DFT results

Formula  Symmetry  measured  Theory  Remark  ΔH_f [eV atom⁻¹]
SrPd2As4  #139  -  OFR2  -  -0.44
MnRh3Pt  #11  -  BEEF-vdW  not the ground state; doubtful: it includes the strain energy of another functional's geometry  -0.09
Ag4Au4Al  #8  -  r2SCAN  -  -0.11
rhenium triiodide  #11  ReI3 (phase not stated): formation enthalpy -10 kJ/mol, or -0.0259 eV/atom (single crystal, 298 K)  SOGGA  doubtful: it includes the strain energy of another functional's geometry  -0.27
BaInGa2Ge  C2  -  LDA  doubtful: it includes the strain energy of another functional's geometry  -0.41
Sc12Ir2Te3Se  #174  -  PBEsol  -  -0.89
Ti3Ni3Ge2Si  #189  -  LDA  doubtful: it includes the strain energy of another functional's geometry  -0.74
RbGaPH  #156  -  HSE06  -  -0.42
SrCo2Ga2  #129  -  OFR2  doubtful: it includes the strain energy of another functional's geometry  -0.16
BaPd2InAl  #129  -  LDA  doubtful: it includes the strain energy of another functional's geometry  -0.66
Rb4KI5  I4/mmm  -  N12  doubtful: it includes the strain energy of another functional's geometry  -1.43
BaSr3Ca4Bi4S2  #38  -  r2SCAN  -  -1.51
Ti2TaP  Cmcm  -  MACE-MPA-0 (machine-learned potential)  -  -0.78
CsRbNa4Ag6P4  P2/m  -  r2SCAN  -  -0.36
Hf3Au5  #123  -  MACE-MPA-0 (machine-learned potential)  -  -0.52
SiSb2Te4  #166  -  optPBE-vdW  -  -0.02
Mg4Pt4ZnIn3  #215  -  r²SCAN+D3(BJ)-ATM  -  -0.63
HfIn2  I41/amd  -  r2SCAN  -  -0.22
MgV2Ir3  #123  -  PBEsol  -  -0.45
SnSCNF  #62  -  r²SCAN+rVV10  -  -0.71
TiCuSn4  #124  -  PBEsol  -  -0.12
Zr2AlSi2  Immm  -  PBEsol  -  -0.82
Rb2PdCl3I  Amm2  -  r²SCAN+rVV10  -  -1.58
Sr3Ca2Al5Sn  #187  -  AM05  doubtful: it includes the strain energy of another functional's geometry  -0.36